Calculated properties

RPBE//rev-vdW-DF2 predicts that SiOH(ads) → OH(ads) + Si(ads) on the Ru(10-11) surface has an Ea from the adsorbed reactant of 1.50 eV.
rev-vdW-DF2 gives MoOBr4* → MoOBr3* + Br* on the Si-terminated (10-11) surface of hexagonal MoSi2 (remark: this method missed its lab check; the surface itself rearranges) an Ea from the adsorbed reactant of 0.07 eV and an energy of the activated complex relative to the reactant in the gas phase of -3.39 eV.
RPBE//rev-vdW-DF2 predicts that the surface reaction CH3CH(C)NC(CH3)N_ads → CH3C(N)N_ads + CH3CHC_ads over Co(0001) has an Ea from the adsorbed reactant of 1.08 eV.
optB88-vdW//rev-vdW-DF2 predicts that the reaction SiH2N(C(CH3)(NCH3))(CH3)* → Me-amd* + SiH2* on Sc/Si-terminated ScSi(010) (axes c < a < b) (Me-amd: N,N'-dimethylacetamidinate) (remark: the same calculation in rev-vdW-DF2 missed its lab check; the program warned about an electronic state) has an Ea from the adsorbed reactant of 0.05 eV.
rev-vdW-DF2 gives SiH2I_ads → SiHI_ads + H_ads on silicon-terminated NbSi2(10-12) (remark: this method missed its lab check; a bond is so stretched that an adsorbate may be little more than its pieces; further bonds break past the saddle) an Ea from the adsorbed reactant of 0.20 eV.
RPBE//rev-vdW-DF2 gives CHNH(ads) → HCN(ads) + H(ads) on the W(110) surface an Ea from the adsorbed reactant of 1.00 eV.
rev-vdW-DF2 predicts that the reaction Al(MeCp)Cl* → AlCl* + (MeCp)* on Al/Sc-terminated Al3Sc(111) (remark: this method missed its lab check; the saddle is mainly another motion than the bond's breaking) has an Ea from the adsorbed reactant of 0.27 eV.
r²SCAN+rVV10//rev-vdW-DF2 gives the reaction HCHO* → CH2* + O* on Mo/N-terminated β-Mo2N(001) (remark: the same calculation in rev-vdW-DF2 missed its lab check) an Ea from the adsorbed reactant of 1.11 eV and an energy of the activated complex relative to the reactant in the gas phase of -1.43 eV.
optB88-vdW//rev-vdW-DF2 predicts that CF3C(O)CC(O)O(ads) → CF2C(O)CC(O)O(ads) + F(ads) on the Cu(111) surface (remark: the same calculation in rev-vdW-DF2 missed its lab check) has an Ea from the adsorbed reactant of 0.81 eV.
r²SCAN+rVV10//rev-vdW-DF2 predicts that the reaction PH3(a) → PH2(a) + H(a) on IrSi(011), Si termination, b < a < c axis convention (remark: the same calculation in rev-vdW-DF2 missed its lab check; the saddle has no imaginary mode on a rigid slab) has an Ea from the adsorbed reactant of 0.26 eV and an energy of the activated complex relative to the reactant in the gas phase of -1.21 eV.
RPBE//rev-vdW-DF2 gives the reaction AlF* → Al* + F* on Mo(321) an Ea from the adsorbed reactant of 0.60 eV and an energy of the activated complex relative to the reactant in the gas phase of -2.16 eV.
r²SCAN+rVV10//rev-vdW-DF2 predicts that cyclo[CH(SiI3)CHCHCHCH]* → cyclo[CH(SiI2)CHCHCHCH]* + I* on Ni/Si-terminated NiSi(111) (remark: the same calculation in rev-vdW-DF2 missed its lab check) has an Ea from the adsorbed reactant of 0.42 eV and an energy of the activated complex relative to the reactant in the gas phase of -1.99 eV.
rev-vdW-DF2 predicts that the reaction TiCpCl* → TiCl* + (Cp)* on Al-terminated γ-TiAl(110) (remark: this method missed its lab check; the saddle has no imaginary mode on a rigid slab) has an Ea from the adsorbed reactant of 1.75 eV.
RPBE//rev-vdW-DF2 gives cyclo[CH2CH2CH2CH2CH2CH2]* to cyclo[CH2CH2CH2CH2CH2CH]* + H* over Si-terminated C54-TiSi2(111) (remark: the reactant is unbound in this method, so this means little) an Ea from the adsorbed reactant of 1.71 eV.
rev-vdW-DF2 predicts that the reaction Ti(CH3CH(CH3)O)4(NH2)* → Ti(CH3CH(CH3)OH)(CH3CH(CH3)O)3(NH)* on N/Ti-terminated TiN(100) (remark: this method missed its lab check) has an Ea from the adsorbed reactant of 1.60 eV.
r²SCAN+rVV10//rev-vdW-DF2 gives the dissociation of adsorbed CH2CCHC into adsorbed CH2CCC and H on the Co/Si-terminated CoSi(100) surface (remark: the same calculation in rev-vdW-DF2 missed its lab check; the slab's lower magnetic state isn't used) an Ea from the adsorbed reactant of 1.14 eV.
r²SCAN+rVV10//rev-vdW-DF2 predicts that the elementary step CCC* → C2* + C* on CoAl(110) with mixed Al/Co termination (remark: the same calculation in rev-vdW-DF2 missed its lab check; the energy of spin polarization is rev-vdW-DF2's; the program warned about an electronic state; the slab's lower magnetic state isn't used) has an Ea from the adsorbed reactant of 1.14 eV.
optB88-vdW//rev-vdW-DF2 gives the reaction Ru(cyclo[CCHCHCHCH])(Cp)* → Ru(Cp)* + cyclo[CCHCHCHCH]* on Al-terminated RuAl(100) (remark: the same calculation in rev-vdW-DF2 missed its lab check) an Ea from the adsorbed reactant of 0.63 eV.
optB88-vdW//rev-vdW-DF2 gives the dissociation of adsorbed AlHF into adsorbed AlF and H on the Al/Ir-terminated IrAl(110) surface (remark: the same calculation in rev-vdW-DF2 missed its lab check; a bond is so stretched that an adsorbate may be little more than its pieces) an Ea from the adsorbed reactant of 0.14 eV.
rev-vdW-DF2 gives the dissociation of adsorbed CNH into adsorbed CN and H on the Al/Rh-terminated RhAl(110) surface (remark: this method missed its lab check) an Ea from the adsorbed reactant of 0.94 eV.
r²SCAN+rVV10//rev-vdW-DF2 gives the reaction SiF3N(CH3)2* → N(CH3)2* + SiF3* on Si-terminated tetragonal WSi2(112) (remark: the same calculation in rev-vdW-DF2 missed its lab check) an Ea from the adsorbed reactant of 0.70 eV and an energy of the activated complex relative to the reactant in the gas phase of -0.31 eV.
optB88-vdW//rev-vdW-DF2 gives CH3CNHCH(ads) → CH3CNCH(ads) + H(ads) on the Ir(111) surface (remark: the same calculation in rev-vdW-DF2 missed its lab check) an Ea from the adsorbed reactant of 2.03 eV.
rev-vdW-DF2 predicts that the reaction cyclo[CCCHCHCH]* → CCHCHCHC* on Si-terminated TaSi2(10-12) (remark: this method missed its lab check; the surface itself rearranges) has an Ea from the adsorbed reactant of 1.15 eV.
rev-vdW-DF2 gives the reaction CHCHCHCCH* → CHCHCH* + CHC* on Si-terminated NiSi2(111) (remark: this method missed its lab check) an Ea from the adsorbed reactant of 1.30 eV.
rev-vdW-DF2 gives the reaction hfac* → CHC(CF3)O* + CF3CO* on Rh(111) (hfac: hexafluoroacetylacetonate) (remark: this method missed its lab check) an Ea from the adsorbed reactant of 0.72 eV.
rev-vdW-DF2 gives the reaction CH3CH2CH2(a) → CH3CH2CH(a) + H(a) on PtSi(011), Si termination, b < a < c axis convention (remark: this method missed its lab check; the barrier may be too low, as DFT didn't follow the whole path) an Ea from the adsorbed reactant of 1.71 eV.
r²SCAN+rVV10//rev-vdW-DF2 gives the splitting of adsorbed Ta(NH2)F into adsorbed Ta(NH2) and one fluorine adatom on the nitrogen-terminated (10-11) plane of epsilon-phase TaN (remark: the same calculation in rev-vdW-DF2 missed its lab check) an Ea from the adsorbed reactant of 1.21 eV.
r²SCAN+rVV10//rev-vdW-DF2 gives the reaction SiCl* → Cl* + Si* on Si-terminated ZrSi2(021) (axes c < a < b) (remark: the same calculation in rev-vdW-DF2 missed its lab check) an Ea from the adsorbed reactant of 0.83 eV.
RPBE//rev-vdW-DF2 gives the reaction Al(CH3)3I* → Al(CH3)2I* + CH3* on Al-terminated θ-CuAl2(001) an Ea from the adsorbed reactant of 0.39 eV.
rev-vdW-DF2 gives the elementary step Ni(CH3)Cl* → NiCl* + CH3* on NiAl(110) with mixed Al/Ni termination (remark: this method missed its lab check) an Ea from the adsorbed reactant of 0.59 eV.
rev-vdW-DF2 predicts that AlF2I_ads → AlFI_ads + F_ads on aluminum-terminated Al3Ti(110) (remark: this method missed its lab check) has an Ea from the adsorbed reactant of 0.63 eV and an energy of the activated complex relative to the reactant in the gas phase of -1.65 eV.